Computed values

Compound; Case; Theory; Remark; Result
H-covered Mo(110) surface (atomic H adlayer); 1.12 nm² of surface per periodic cell; rev-vdW-DF2; -; "mean formation energy per adsorbate (15.2 per nm², against H2(g)) -0.66 eV; mean formation energy per adsorbate (16.9 per nm², against H2(g)) -0.60 eV"
an adlayer of atomic N on Si-terminated MnP-type RhSi(011) (axes b < a < c); 1.58 nm² cell; rev-vdW-DF2; not checked against measurements; mean formation energy per adsorbate (0.6 per nm², against N2(g)) 0.69 eV
an adlayer of CN on Al-terminated Al3Ta(110); 1.4 nm² cell; optB88-vdW//rev-vdW-DF2; "not checked against measurements; the surface itself rearranges; at best metastable in rev-vdW-DF2; may be far too high, as forms that rebuild the surface were set aside"; mean formation energy per adsorbate (9.3 per nm², against CH4(g), NH3(g) and H2(g)) 2.16 eV
adlayer of CoCp on Si-terminated CoSi2(111); 1.12 nm² of surface per periodic cell; rev-vdW-DF2; not checked against measurements; "mean formation energy per adsorbate (0.9 per nm², against Co(s), CH4(g) and H2(g)) 4.06 eV; mean formation energy per adsorbate (1.8 per nm², against Co(s), CH4(g) and H2(g)) 4.21 eV; mean formation energy per adsorbate (2.7 per nm², against Co(s), CH4(g) and H2(g)) 4.32 eV; mean formation energy per adsorbate (3.6 per nm², against Co(s), CH4(g) and H2(g)) 4.96 eV"
atomic N adlayer on the Mo/Si-terminated (110) surface of tetragonal MoSi2; 1.25 nm² of surface per periodic cell; rev-vdW-DF2; "not checked against measurements; the surface itself rearranges; lies above a mixture of thinner and denser layers in rev-vdW-DF2; may be far too high, as forms that rebuild the surface were set aside"; mean formation energy per adsorbate (12.8 per nm², against N2(g)) -0.40 eV
CHC adsorbed on Ru(0001); 1.02 nm² of surface per periodic cell; rev-vdW-DF2; lies above a mixture of thinner and denser layers in rev-vdW-DF2; mean formation energy per adsorbate (8.8 per nm², against CH4(g) and H2(g)) 2.97 eV
layer of Cl(ads) on Si-terminated C49-TiSi2(021) (axis convention a < c < b); 1.36 nm² of surface per periodic cell; optB88-vdW//rev-vdW-DF2; "not checked against measurements; the surface itself rearranges; at best metastable in rev-vdW-DF2; lies above a mixture of thinner and denser layers in rev-vdW-DF2; may be far too high, as forms that rebuild the surface were set aside"; mean formation energy per adsorbate (11.8 per nm², against Cl2(g)) -1.79 eV
adsorbed atomic aluminum on Al/Rh-terminated RhAl(110); 1.01 nm² of surface per periodic cell; r2SCAN+rVV10//rev-vdW-DF2; "not checked against measurements; lies above a mixture of thinner and denser layers in rev-vdW-DF2"; "mean formation energy per adsorbate (5.9 per nm², against Al(s)) -0.38 eV; mean formation energy per adsorbate (7.9 per nm², against Al(s)) -0.41 eV; mean formation energy per adsorbate (9.9 per nm², against Al(s)) -0.41 eV"
CH3O adlayer on the Al/Co-terminated CoAl(110) surface; 0.91 nm² of surface per periodic cell; rev-vdW-DF2; "not checked against measurements; the surface itself rearranges; at best metastable in rev-vdW-DF2"; mean formation energy per adsorbate (13.2 per nm², against CH4(g), H2O(g) and H2(g)) 0.92 eV
Si-terminated PtSi(011) bearing a CH3O adlayer (axes b < a < c); 1.58 nm² of surface per periodic cell; RPBE//rev-vdW-DF2; "not checked against measurements; the surface itself rearranges"; "mean formation energy per adsorbate (5.7 per nm², against CH4(g), H2O(g) and H2(g)) 0.28 eV; mean formation energy per adsorbate (6.3 per nm², against CH4(g), H2O(g) and H2(g)) 0.45 eV"
surface-bound CH3O on the mixed Ru/Si-terminated (110) plane of RuSi with the CsCl crystal structure; 0.97 nm² of surface per periodic cell; r2SCAN+rVV10//rev-vdW-DF2; "not checked against measurements; the surface itself rearranges"; mean formation energy per adsorbate (9.3 per nm², against CH4(g), H2O(g) and H2(g)) 0.80 eV
adsorbed SiCl on the Si-terminated (112) surface of tetragonal WSi2; 1.24 nm² of surface per periodic cell; RPBE//rev-vdW-DF2; not checked against measurements; "mean formation energy per adsorbate (0.8 per nm², against SiH4(g), HCl(g) and H2(g)) -0.64 eV; mean formation energy per adsorbate (3.2 per nm², against SiH4(g), HCl(g) and H2(g)) -0.82 eV; mean formation energy per adsorbate (8.0 per nm², against SiH4(g), HCl(g) and H2(g)) -0.60 eV"
F-covered Rh(111) surface (atomic F adlayer); 1.01 nm² of surface per periodic cell; optB88-vdW//rev-vdW-DF2; -; "mean formation energy per adsorbate (1.0 per nm², against F2(g)) -2.63 eV; mean formation energy per adsorbate (4.0 per nm², against F2(g)) -2.63 eV; mean formation energy per adsorbate (6.0 per nm², against F2(g)) -2.59 eV; mean formation energy per adsorbate (7.9 per nm², against F2(g)) -2.54 eV; mean formation energy per adsorbate (9.9 per nm², against F2(g)) -2.44 eV; mean formation energy per adsorbate (11.9 per nm², against F2(g)) -2.35 eV"
an adlayer of atomic Mo on Mo/N-terminated β-Mo2N(001); 1.08 nm² cell; rev-vdW-DF2; "not checked against measurements; the surface itself rearranges; at best metastable in rev-vdW-DF2; lies above a mixture of thinner and denser layers in rev-vdW-DF2"; mean formation energy per adsorbate (9.3 per nm², against Mo(s)) 0.98 eV
an adlayer of EtCp on Ni/Si-terminated NiSi(010) (axes b < a < c); 1.16 nm² cell; rev-vdW-DF2; not checked against measurements; "mean formation energy per adsorbate (0.9 per nm², against CH4(g) and H2(g)) 5.19 eV; mean formation energy per adsorbate (1.7 per nm², against CH4(g) and H2(g)) 5.37 eV; mean formation energy per adsorbate (2.6 per nm², against CH4(g) and H2(g)) 5.44 eV; mean formation energy per adsorbate (3.5 per nm², against CH4(g) and H2(g)) 5.86 eV; mean formation energy per adsorbate (4.3 per nm², against CH4(g) and H2(g)) 6.41 eV"
an adlayer of EtCp on Ir(211); 1.09 nm² cell; rev-vdW-DF2; not checked against measurements; "mean formation energy per adsorbate (0.9 per nm², against CH4(g) and H2(g)) 4.07 eV; mean formation energy per adsorbate (1.8 per nm², against CH4(g) and H2(g)) 4.20 eV; mean formation energy per adsorbate (2.7 per nm², against CH4(g) and H2(g)) 4.48 eV"
overlayer of O atoms on ε-TaN(10-11) (N termination); 1.12 nm² of surface per periodic cell; rev-vdW-DF2; "not checked against measurements; the surface itself rearranges; lies above a mixture of thinner and denser layers in rev-vdW-DF2"; mean formation energy per adsorbate (14.3 per nm², against O2(g)) -3.11 eV
an adlayer of C2H5 on Al-terminated θ-CuAl2(001); 1.46 nm² cell; RPBE//rev-vdW-DF2; "not checked against measurements; the surface itself rearranges"; "mean formation energy per adsorbate (4.1 per nm², against CH4(g) and H2(g)) 1.44 eV; mean formation energy per adsorbate (4.8 per nm², against CH4(g) and H2(g)) 1.49 eV; mean formation energy per adsorbate (5.5 per nm², against CH4(g) and H2(g)) 1.60 eV; mean formation energy per adsorbate (6.2 per nm², against CH4(g) and H2(g)) 1.70 eV; mean formation energy per adsorbate (8.2 per nm², against CH4(g) and H2(g)) 2.12 eV; mean formation energy per adsorbate (8.9 per nm², against CH4(g) and H2(g)) 2.37 eV"
an adlayer of CN on Si-terminated Mo3Si(110); 1.35 nm² cell; optB88-vdW//rev-vdW-DF2; not checked against measurements; "mean formation energy per adsorbate (0.7 per nm², against CH4(g), NH3(g) and H2(g)) 2.47 eV; mean formation energy per adsorbate (5.9 per nm², against CH4(g), NH3(g) and H2(g)) 2.29 eV"
an adlayer of Cp on Pt(111); 1.29 nm² cell; rev-vdW-DF2; not checked against measurements; "mean formation energy per adsorbate (0.8 per nm², against CH4(g) and H2(g)) 3.92 eV; mean formation energy per adsorbate (1.6 per nm², against CH4(g) and H2(g)) 4.07 eV; mean formation energy per adsorbate (2.3 per nm², against CH4(g) and H2(g)) 4.12 eV; mean formation energy per adsorbate (3.1 per nm², against CH4(g) and H2(g)) 4.35 eV"
layer of N adatoms on the Si-terminated TiSi(210) surface (b < c < a setting); 0.97 nm² of surface per periodic cell; optB88-vdW//rev-vdW-DF2; "not checked against measurements; the surface itself rearranges; lies above a mixture of thinner and denser layers in rev-vdW-DF2; may be far too high, as forms that rebuild the surface were set aside"; mean formation energy per adsorbate (12.3 per nm², against N2(g)) -1.01 eV
atomic Si on the Si-terminated TaSi2(10-12) surface; 1.53 nm² of surface per periodic cell; optB88-vdW//rev-vdW-DF2; not checked against measurements; "mean formation energy per adsorbate (0.7 per nm², against SiH4(g) and H2(g)) -0.26 eV; mean formation energy per adsorbate (3.9 per nm², against SiH4(g) and H2(g)) -0.27 eV; mean formation energy per adsorbate (5.9 per nm², against SiH4(g) and H2(g)) -0.21 eV; mean formation energy per adsorbate (7.9 per nm², against SiH4(g) and H2(g)) -0.15 eV; mean formation energy per adsorbate (13.8 per nm², against SiH4(g) and H2(g)) 0.00 eV"
CH2CHCH2 adlayer on the Co/Si-terminated CoSi(100) surface; 1.17 nm² of surface per periodic cell; r2SCAN+rVV10//rev-vdW-DF2; "not checked against measurements; lies above a mixture of thinner and denser layers in rev-vdW-DF2; the slab's lower magnetic state isn't used"; mean formation energy per adsorbate (6.0 per nm², against CH4(g) and H2(g)) 3.09 eV
CN adsorbed on Cu(111); 0.9 nm² of surface per periodic cell; r2SCAN+rVV10//rev-vdW-DF2; -; "mean formation energy per adsorbate (1.1 per nm², against CH4(g), NH3(g) and H2(g)) 2.87 eV; mean formation energy per adsorbate (4.4 per nm², against CH4(g), NH3(g) and H2(g)) 2.96 eV; mean formation energy per adsorbate (5.5 per nm², against CH4(g), NH3(g) and H2(g)) 2.96 eV; mean formation energy per adsorbate (8.9 per nm², against CH4(g), NH3(g) and H2(g)) 3.19 eV; mean formation energy per adsorbate (10.0 per nm², against CH4(g), NH3(g) and H2(g)) 3.37 eV"